Calculations on Ba3 Lu4 O9 (No. 155) with MACE-MPA-0+D3(BJ) (machine-learned potential) (remark: without LO-TO splitting) yield a highest optical phonon frequency at Γ of 668 cm^-1. With PET-MAD-S 1.6 (machine-learned potential), we obtain for As1 Ca1 K1 (No. 129) (remark: without LO-TO splitting) a highest optical phonon frequency at Γ of 230 cm^-1. Calculations on Hf2Mo (Cmcm) (on the lattice of Ta2Mo) with MACE-MPA-0 (machine-learned potential) (remark: without LO-TO splitting) yield a highest optical phonon frequency at Γ of 197 cm^-1. With HSE06, we obtain for rutile-type RuO2 (-1.5% biaxial strain in the (001) plane) (remark: without LO-TO splitting) a highest optical phonon frequency at Γ of 760 cm^-1. In experiments on unstrained RuO2 (rutile, P42/mnm), the highest zone-centre phonon is 715 cm⁻¹ (B2g, highest of Raman-active modes only, Raman scattering).